When Ca3Br5Cl (Cmmm) is calculated with r²SCAN+rVV10, the mean atomic volume is 32.1 Å3/atom.
We ran r2SCAN meta-GGA on BaPdGe (P2$_{1}$3) and found that its mean atomic volume is 26.3 Å3/atom.
When K$_{4}$CaPu$_{3}$O$_{8}$ (R$\bar{3}$m) is calculated with r2SCAN meta-GGA, the mean atomic volume is 16.9 Å3/atom.
When MgRuIrO$_{6}$ (P$\bar{3}$1c) is calculated with r2SCAN meta-GGA, the mean atomic volume is 10.1 Å3/atom.
We ran r2SCAN meta-GGA on Ta$_{3}$VRu$_{2}$ (P4/mmm) and found that its mean atomic volume is 15.6 Å3/atom.
We ran r²SCAN+U on Ca$_{2}$FeAl$_{2}$Si$_{3}$O$_{13}$ (P2$_{1}$/m) and found that its mean atomic volume is 11.0 Å3/atom.
When TlAgRuF$_{6}$ (C2) is calculated with r2SCAN meta-GGA, the mean atomic volume is 18.1 Å3/atom.
We ran r2SCAN meta-GGA on BeS (beryllium sulphide) (P4$_{2}$/mnm) and found that its mean atomic volume is 15.1 Å3/atom.
When Mo4SnGeC2 (P-6m2) is calculated with r2SCAN meta-GGA, the mean atomic volume is 14.0 Å3/atom.
We ran r²SCAN+rVV10 on C$_{13}$H$_{18}$BrNO$_{2}$ (P$\bar{1}$) and found that its mean atomic volume is 9.0 Å3/atom.
We ran r2SCAN meta-GGA on Ca$_{2}$HgAsP (Cmc2$_{1}$) and found that its mean atomic volume is 24.6 Å3/atom.
When Ba$_{3}$Pt$_{4}$Zn$_{4}$ (I$\bar{4}$3m) is calculated with r2SCAN meta-GGA, the mean atomic volume is 22.9 Å3/atom.
When Na$_{7}$Ga$_{2}$P$_{5}$ (P2$_{1}$/m) is calculated with r2SCAN meta-GGA, the mean atomic volume is 20.2 Å3/atom.
When Li2(NH3BH3)(BH4)2 (Pnma) is calculated with r2SCAN meta-GGA, the mean atomic volume is 7.9 Å3/atom.
When KCaPu$_{2}$Br$_{8}$ (P2/m) is calculated with r²SCAN+U, the mean atomic volume is 36.6 Å3/atom.
We ran r²SCAN+rVV10 on AmI$_{4}$ (P$\bar{1}$) and found that its mean atomic volume is 41.3 Å3/atom.
We ran r2SCAN meta-GGA on NiPt$_{3}$Sn (Pnma) and found that its mean atomic volume is 15.4 Å3/atom.
When YMn2AlO2(BO3)2 (No. 7) is calculated with r²SCAN+U, the mean atomic volume is 10.8 Å3/atom.
We ran r²SCAN+rVV10 on TiV$_{2}$Se$_{4}$S$_{2}$ (P3m1) and found that its mean atomic volume is 20.7 Å3/atom.
We ran r²SCAN+rVV10 on Ag$_{3}$Pt$_{3}$Te$_{8}$ (R$\bar{3}$m) and found that its mean atomic volume is 27.1 Å3/atom.
When Cs$_{4}$Ce$_{3}$AgS$_{8}$ (R$\bar{3}$m) is calculated with r²SCAN+rVV10, the mean atomic volume is 29.6 Å3/atom.
We ran r²SCAN+rVV10 on HgH$_{4}$Se (P$\bar{1}$) and found that its mean atomic volume is 15.1 Å3/atom.
When Zn$_{2}$Te$_{3}$O$_{7}$(TeO$_{3}$) (Pnma) is calculated with r2SCAN meta-GGA, the mean atomic volume is 14.7 Å3/atom.
When Rb3NpBr6 (P21/c) is calculated with r²SCAN+U, the mean atomic volume is 41.0 Å3/atom.